Computed values

PdNbSi in P-62m
functional: r2SCAN
remark: doubtful
phonon-limited basal-plane resistivity at room temperature: 287.0 μΩ cm
phonon-limited electrical resistivity ρc at room temperature: 203.6 μΩ cm
electron-phonon coupling constant λ: 2.555
electron MFP at room temperature: 1.041 nm

Ir2Rh in I4/mmm
functional: r2SCAN
phonon-limited basal-plane resistivity at room temperature: 5.245 μΩ cm
phonon-limited electrical resistivity ρc at room temperature: 6.323 μΩ cm
electron-phonon coupling constant λ: 0.403
electron MFP at room temperature: 8.287 nm

Ir3Rh3V2 in P-6m2
functional: r2SCAN
phonon-limited basal-plane resistivity at room temperature: 13.75 μΩ cm
phonon-limited electrical resistivity ρc at room temperature: 9.923 μΩ cm
electron-phonon coupling constant λ: 0.274
electron MFP at room temperature: 10.96 nm

Zr6BSi2 in P-62m
functional: r2SCAN
phonon-limited basal-plane resistivity at room temperature: 120.4 μΩ cm
phonon-limited electrical resistivity ρc at room temperature: 33.96 μΩ cm
electron-phonon coupling constant λ: 0.523
electron MFP at room temperature: 3.262 nm

ZnPd3Ag2 in P4/mmm
functional: r2SCAN
phonon-limited basal-plane resistivity at room temperature: 2.583 μΩ cm
phonon-limited electrical resistivity ρc at room temperature: 3.056 μΩ cm
electron-phonon coupling constant λ: 0.110
electron MFP at room temperature: 47.02 nm

TaNbCN in P63mc
functional: r2SCAN
phonon-limited basal-plane resistivity at room temperature: 19.22 μΩ cm
phonon-limited electrical resistivity ρc at room temperature: 39.61 μΩ cm
electron-phonon coupling constant λ: 0.677
electron MFP at room temperature: 4.817 nm

SnAuHf4N2 in P-6m2
functional: r2SCAN
phonon-limited basal-plane resistivity at room temperature: 33.36 μΩ cm
phonon-limited electrical resistivity ρc at room temperature: 275.7 μΩ cm
electron-phonon coupling constant λ: 0.616
electron MFP at room temperature: 5.121 nm

WV2TiN4 in P3m1, keeping the TiTa2WN4 lattice
functional: r2SCAN
remark: doubtful
phonon-limited basal-plane resistivity at room temperature: 46.79 μΩ cm
phonon-limited electrical resistivity ρc at room temperature: 5373 μΩ cm
electron-phonon coupling constant λ: 0.228
electron MFP at room temperature: 5.503 nm

MoHf2Ta2P5 in P-6m2
functional: r2SCAN
phonon-limited basal-plane resistivity at room temperature: 62.03 μΩ cm
phonon-limited electrical resistivity ρc at room temperature: 484.6 μΩ cm
electron-phonon coupling constant λ: 0.531
electron MFP at room temperature: 2.563 nm

AlPt2Mg in P4/mmm
functional: r2SCAN
phonon-limited basal-plane resistivity at room temperature: 4.532 μΩ cm
phonon-limited electrical resistivity ρc at room temperature: 3.878 μΩ cm
electron-phonon coupling constant λ: 0.194
electron MFP at room temperature: 39.06 nm

VWN in P31m
functional: r2SCAN
phonon-limited basal-plane resistivity at room temperature: 69.13 μΩ cm
phonon-limited electrical resistivity ρc at room temperature: 48.90 μΩ cm
electron-phonon coupling constant λ: 0.840
electron MFP at room temperature: 2.050 nm

MoHfSi in P-62m, keeping the TaMoSi lattice
functional: PBEsol
phonon-limited basal-plane resistivity at room temperature: 124.3 μΩ cm
phonon-limited electrical resistivity ρc at room temperature: 40.38 μΩ cm
electron-phonon coupling constant λ: 0.744
electron MFP at room temperature: 2.088 nm

PtCoSi4 in P4/mmm, at a pressure of 3 GPa
functional: PBEsol
phonon-limited basal-plane resistivity at room temperature: 12.30 μΩ cm
phonon-limited electrical resistivity ρc at room temperature: 17.27 μΩ cm
electron-phonon coupling constant λ: 0.329
electron MFP at room temperature: 12.99 nm

RhLaAsO in P4/nmm
functional: r2SCAN
phonon-limited basal-plane resistivity at room temperature: 55.59 μΩ cm
phonon-limited electrical resistivity ρc at room temperature: 13970 μΩ cm
electron-phonon coupling constant λ: 1.222
electron MFP at room temperature: 2.947 nm

AgCuScY in P4mm
functional: PBEsol
remark: doubtful
phonon-limited basal-plane resistivity at room temperature: 26.71 μΩ cm

SnGaTi4N2 in P-6m2, keeping the Zr4GaSnN2 lattice
functional: r2SCAN
phonon-limited basal-plane resistivity at room temperature: 46.16 μΩ cm
phonon-limited electrical resistivity ρc at room temperature: 250.9 μΩ cm
electron-phonon coupling constant λ: 0.759
electron MFP at room temperature: 2.449 nm

Sr2MgLi in P4mm
functional: r2SCAN
phonon-limited basal-plane resistivity at room temperature: 17.68 μΩ cm
phonon-limited electrical resistivity ρc at room temperature: 19.92 μΩ cm
electron-phonon coupling constant λ: 0.189
electron MFP at room temperature: 14.90 nm

Zr4MgSn in I422
functional: r2SCAN
phonon-limited basal-plane resistivity at room temperature: 106.1 μΩ cm
phonon-limited electrical resistivity ρc at room temperature: 60.67 μΩ cm
electron-phonon coupling constant λ: 0.439
electron MFP at room temperature: 2.598 nm

Rh3Ta4 in P6/mmm
functional: r2SCAN
phonon-limited basal-plane resistivity at room temperature: 44.91 μΩ cm
phonon-limited electrical resistivity ρc at room temperature: 29.67 μΩ cm
electron-phonon coupling constant λ: 0.595
electron MFP at room temperature: 4.485 nm

Cu2Mo in I4/mmm, keeping the NbCu2 lattice
functional: PBEsol
phonon-limited basal-plane resistivity at room temperature: 12.08 μΩ cm
phonon-limited electrical resistivity ρc at room temperature: 24.81 μΩ cm
electron-phonon coupling constant λ: 0.513
electron MFP at room temperature: 5.777 nm

Hf6N2O in P-31m, keeping the Ti6N2O lattice
functional: PBEsol
phonon-limited basal-plane resistivity at room temperature: 38.37 μΩ cm
phonon-limited electrical resistivity ρc at room temperature: 29.91 μΩ cm
electron-phonon coupling constant λ: 0.601
electron MFP at room temperature: 3.509 nm

SrIn5 in P6/mmm
functional: PBEsol
phonon-limited basal-plane resistivity at room temperature: 26.02 μΩ cm
phonon-limited electrical resistivity ρc at room temperature: 57.71 μΩ cm
electron-phonon coupling constant λ: 0.956
electron MFP at room temperature: 4.675 nm

NiRhZn4 in I4/mmm
functional: r2SCAN
phonon-limited basal-plane resistivity at room temperature: 6.911 μΩ cm
phonon-limited electrical resistivity ρc at room temperature: 14.42 μΩ cm
electron-phonon coupling constant λ: 0.295
electron MFP at room temperature: 14.09 nm

Cu2YMgSi2 in P-3m1, keeping the MgYPt2Si2 lattice
functional: r2SCAN
phonon-limited basal-plane resistivity at room temperature: 27.81 μΩ cm
phonon-limited electrical resistivity ρc at room temperature: 25.35 μΩ cm
electron-phonon coupling constant λ: 0.508
electron MFP at room temperature: 6.478 nm

NiZnTa in P63/mmc
functional: r2SCAN
phonon-limited basal-plane resistivity at room temperature: 52.12 μΩ cm
phonon-limited electrical resistivity ρc at room temperature: 18.86 μΩ cm
electron-phonon coupling constant λ: 0.517
electron MFP at room temperature: 4.477 nm

Rh2MoTi3 in P4/mmm
functional: r2SCAN
phonon-limited basal-plane resistivity at room temperature: 24.75 μΩ cm
phonon-limited electrical resistivity ρc at room temperature: 44.25 μΩ cm
electron-phonon coupling constant λ: 0.416
electron MFP at room temperature: 5.892 nm

NiRu2 in P-3m1, biaxial ε∥ = +1.6%, (0001) plane
functional: PBEsol
phonon-limited basal-plane resistivity at room temperature: 15.19 μΩ cm
phonon-limited electrical resistivity ρc at room temperature: 24.80 μΩ cm
electron-phonon coupling constant λ: 0.757
electron MFP at room temperature: 3.024 nm

CuZrTi in I4mm
functional: PBEsol
phonon-limited basal-plane resistivity at room temperature: 25.71 μΩ cm
phonon-limited electrical resistivity ρc at room temperature: 29.82 μΩ cm
electron-phonon coupling constant λ: 0.311
electron MFP at room temperature: 6.279 nm

CuSr in R-3m
functional: PBEsol
phonon-limited basal-plane resistivity at room temperature: 12.51 μΩ cm
phonon-limited electrical resistivity ρc at room temperature: 10.50 μΩ cm
electron-phonon coupling constant λ: 0.147
electron MFP at room temperature: 17.99 nm

AlNb3C2 in P63/mmc
functional: PBEsol
phonon-limited basal-plane resistivity at room temperature: 36.90 μΩ cm
phonon-limited electrical resistivity ρc at room temperature: 71.26 μΩ cm
electron-phonon coupling constant λ: 0.398
electron MFP at room temperature: 6.320 nm

Ni2LaMgGe2 in P-3m1
functional: r2SCAN
remark: doubtful
phonon-limited basal-plane resistivity at room temperature: 47.92 μΩ cm
phonon-limited electrical resistivity ρc at room temperature: 102.4 μΩ cm
electron-phonon coupling constant λ: 1.498
electron MFP at room temperature: 2.776 nm

osbornite (titanium(III) nitride), +1.5% equibiaxial strain in (001), other strain components zero
functional: r2SCAN
phonon-limited basal-plane resistivity at room temperature: 21.50 μΩ cm
phonon-limited electrical resistivity ρc at room temperature: 17.55 μΩ cm
electron-phonon coupling constant λ: 0.848
electron MFP at room temperature: 3.196 nm
lab value: unstrained TiN (face-centred cubic, Fm-3m): resistivity = 21.7 μΩ cm; unstrained TiN (rock-salt, Fm-3m): resistivity = 25 μΩ cm